1T-TiSe2 [P-3m1], +1.5% uniaxial strain along [11-20], other dimensions held; rev-vdW-DF2; density of states within about 0.2 eV of the Fermi level 0.333 states/eV per atom; mean Fermi velocity 3.572 10⁵ m/s; energy relative to the unstrained cell 1.400 meV/atom; uniaxial stress, positive in tension 1.643 GPa
AgSn [Pm-3m, cubic]; TPSS; density of states within about 0.2 eV of the Fermi level 0.354 states/eV per atom; mean Fermi velocity 12.14 10⁵ m/s
Ni2InSn2 [P3m1]; LDA; density of states within about 0.2 eV of the Fermi level 0.533 states/eV per atom
ScAuAg [I4mm, tetragonal]; TM; density of states within about 0.2 eV of the Fermi level 0.369 states/eV per atom; mean Fermi velocity 5.406 10⁵ m/s